{"compound": "titanium nitride (TiN)", "space_group": "Fm-3m, No. 225", "system": "close-packed A-type step (square microfacet) on the Ti-terminated (111) surface, unreconstructed, one layer high, from the vicinal (335) surface with terraces 9.5 Å wide, lowest-energy edge termination in PBEsol at midway chemical potentials, whose least coordinated atom is N with 3 neighbours, with 1.3 more N atoms per period than the crystal and its terraces would have", "method": "LDA on rescaled PBEsol geometries", "remark": "such dipoles came out smaller than the few measured ones", "dipole moment per step-edge period μ_step (positive for a work function decrease) [D]": 0.278}